Calculated properties

At the PBE0 level, BMoO3 in R-3c, No. 167 shows a V/N of 10.0 Å^3/atom.

According to DFT (r2SCAN), Cu3S3TeV in R3m, No. 160 has a G-modulus of 27 GPa and an elastic modulus of 68 GPa.

At the DFT (r2SCAN) level, MgTe9 in C2, No. 5 shows a net magnetic moment μ of 0.00 μ_B/atom.

At the Boltzmann equation in PET-MAD, on a structure that the potential relaxed and DFT didn't level, GeO4Sr2 in P21/c, No. 14 (temperature: 300) shows a mean lattice thermal conductivity κL at 300 K (BTE, machine learning potential) of 2.01 W/(m·K), a BTE-calculated κ_latt in the direction of easiest heat flow at 300 K (ML interatomic potential) of 2.56 W/(m·K), a lattice thermal conductivity along the least conductive direction at 300 K (BTE, machine-learned potential) of 1.58 W/(m·K), an anisotropy factor κ_lat(max)/κ_lat(min) at T = 300 K from the BTE with MLIP force constants of 1.62, a directionally averaged lattice thermal conductivity κL of the isotopically pure crystal at 300 K from the phonon BTE with an ML potential of 2.02 W/(m·K) and a phonon ⟨Γ/ω⟩ at 300 K (MLIP, BTE) of 3.20 %.

According to hybrid DFT (HSE06), Rb2CdCl4 in I4/mmm has a calculated E_gap of 4.57 eV.

At the hybrid DFT (HSE06) level, Al6Ba2O16Si2Sr in C2, No. 5 shows a calculated E_gap of 5.92 eV.

According to DFT (r2SCAN), O4RhSb in Cmmm, No. 65 has a G-modulus of 99 GPa and an elastic modulus of 260 GPa.

At the HSEsol level, Al4Ga3I16In in P2, No. 3 shows a V/N of 39.3 Å^3/atom.

According to DFT (r2SCAN), B12CrFe2 in Pnnm, No. 58 has an incompressibility of 276 GPa.

At the TASK level, Cl6H6O2Te in R-3, No. 148 shows a calculated difference between the minimum direct gap and the fundamental gap with the TASK functional of 0.20 eV.

According to DFT (r2SCAN), AsGeTa in P4/nmm, No. 129 has a G-modulus of 106 GPa and an elastic modulus of 261 GPa.

At the r²SCAN+rVV10 level, AgMgBe2AlTe5 in C2 shows a G-modulus of 22 GPa and an elastic modulus of 59 GPa.

According to r²SCAN, harmonic, 211 MAX phase AlCZr2 (element: Al) has a one-dimensional root-mean-square displacement of aluminum at 298 K from r2SCAN of 0.123 Å.

At the G0W0 with spin-orbit coupling level, Cd4SeTe3 in P-43m, No. 215 shows a calculated E_gap of 1.39 eV.

According to r²SCAN+rVV10, Sb3AsO6 in Pc has a density ρ of 5.18 g/cm3, a formation energy ΔEcp relative to the most competing phases of 34 meV per atom and an atomization energy per atom of 4.24 eV atom⁻¹.

According to PBEsol, with HSE06's band energies, GaAlTeSe in P63mc (carriers: holes) has a full-matrix-element hole mobility along the axis where it is largest of 140 cm²/(V s), an in-plane hole mobility (basal plane) of 140 cm²/(V s), a c-axis hole mobility (tetragonal, trigonal or hexagonal crystal) of 43 cm²/(V s), a hole mobility weighted by the density-of-states effective mass to the power 3/2 of 130 cm²/(V s), a hole transport relaxation time τh of 25 fs and a thermopower magnitude at a hole density of 10¹⁸ cm⁻³ from the same model of 450 μV K⁻¹.